Simulation summary

Within DFT-r2SCAN, Cs2NaInH6 (cesium sodium indium hydride) in Fm-3m is found to have a net spin moment of 0.00 μB per atom.

Within DFT-r2SCAN, CaCdF4 (calcium cadmium fluoride) in P4/mmm is found to have a net spin moment of 0.00 μB per atom.

Within DFT-PBE, ScCuGa intermetallic in Pnma is found to have a net spin moment of 0.00 μB per atom.

Within DFT-r2SCAN, NiPdO2 in R-3m is found to have a net spin moment of 0.00 μB per atom.

SiNH in Iba2 was studied in DFT-r2SCAN, where its net spin moment equals 0.00 μB per atom.

NaHTe in P21/m was studied in DFT-r2SCAN, where its net spin moment equals 0.00 μB per atom.

Ti3VFe2P3 in Amm2 was studied in DFT-r2SCAN, where its net spin moment equals 0.00 μB per atom.

Within DFT-r2SCAN, Zr3B4 (zirconium boride) in Immm is found to have a net spin moment of 0.04 μB per atom.

LuMgRhSn intermetallic in F-43m was studied in DFT-PBE, where its net spin moment equals 0.00 μB per atom.

ScCuGe (scandium copper germanide) in P-62m was studied in DFT-PBE, where its net spin moment equals 0.00 μB per atom.

Within DFT-r2SCAN, RbW2O6 in Fd-3m is found to have a net spin moment of 0.11 μB per atom.

Within DFT-r2SCAN, RbScW2O8 (rubidium scandium tungsten oxide) in P-3m1 is found to have a net spin moment of 0.00 μB per atom.

Within r2SCAN+rVV10, Co2ZrSe2I4 in P-3m1 is found to have a net spin moment of 0.00 μB per atom.

Within DFT-PBE, Na2LiTaO4 (sodium lithium tantalum oxide) in P2/c is found to have a net spin moment of 0.00 μB per atom.

Ca4La3Au3 intermetallic in P63mc was studied in DFT-r2SCAN, where its net spin moment equals 0.15 μB per atom.

Within rev-vdW-DF2, AcHCl2 in P63/mmc is found to have a net spin moment of 0.00 μB per atom.

CaY2O4 (calcium yttrium oxide) in Fd-3m was studied in DFT-HSE06, where its net spin moment equals 0.00 μB per atom.

Within DFT-r2SCAN, La2Ac2Ti3O12 in R-3 is found to have a net spin moment of 0.00 μB per atom.

ZnSi(OH)6 in R3 was studied in DFT-r2SCAN, where its net spin moment equals 0.00 μB per atom.

Within r2SCAN+D3, BaAl2Si2 (barium aluminum silicide) in Pnma is found to have a net spin moment of 0.00 μB per atom.

Within r2SCAN+rVV10, Tl2PdBr4 (thallium palladium bromide) in P4/mmm is found to have a net spin moment of 0.00 μB per atom.

AlVN2 (aluminum vanadium nitride) in R-3m was studied in DFT-r2SCAN, where its net spin moment equals 0.00 μB per atom.

Within DFT-r2SCAN, Cu5F14 (copper fluoride) in P-1 is found to have a net spin moment of 0.47 μB per atom.

BaPd2P2 (barium palladium phosphide) in I4/mmm was studied in DFT-r2SCAN, where its net spin moment equals 0.00 μB per atom.

Within DFT-r2SCAN, Eu3BN2Br3 in R-3m (remark: the magnetic order is undecided) is found to have a net spin moment of 2.33 μB per atom.

KMgTlAs2 (potassium magnesium thallium arsenide) in I-4m2 was studied in HSEsol, where its net spin moment equals 0.00 μB per atom.

B2 RuSi was studied in HSEsol, where its net spin moment equals 0.00 μB per atom.

CaNiTi2O6 (calcium nickel titanium oxide) in R3 was studied in r2SCAN+U, where its net spin moment equals 0.00 μB per atom.

K2BaI4 (potassium barium iodide) in I-42d was studied in r2SCAN+rVV10, where its net spin moment equals 0.00 μB per atom.

LaYOs4P4 (lanthanum yttrium osmium phosphide) in Cmmm was studied in DFT-r2SCAN, where its net spin moment equals 0.00 μB per atom.

KMn2AsS in Pnma was studied in DFT-r2SCAN, where its net spin moment equals 0.00 μB per atom.

Within r2SCAN+U, CoMnSiO4 in Cc is found to have a net spin moment of 0.00 μB per atom.